{"formula": "ferroelectric LiTaO3", "sg": "R3c", "case": "Bi on Li's site", "xc": "DFT-HSE06", "remark": "this charge state isn't settled", "distance from the Bi atom to its nearest neighbour, O (charge +4) [Å]": 2.04, "displacement of the Bi atom from the lattice site (charge +4) [Å]": 0.04, "distance from the Bi atom to its nearest neighbour, O (charge +2) [Å]": 2.23, "displacement of the Bi atom from the lattice site (charge +2) [Å]": 0.29}
{"formula": "α-TeO2", "case": "Bi atom occupying a Te lattice site", "xc": "DD-RSH-CAM", "remark": "this charge state isn't settled", "distance from the Bi atom to its nearest neighbour, O (charge +3) [Å]": 2.10, "displacement of the Bi atom from the lattice site (charge +3) [Å]": 0.56, "distance from the Bi atom to its nearest neighbour, O (charge +2) [Å]": 2.26, "displacement of the Bi atom from the lattice site (charge +2) [Å]": 0.92, "distance from the Bi atom to its nearest neighbour, O (charge +1) [Å]": 2.09, "displacement of the Bi atom from the lattice site (charge +1) [Å]": 0.51}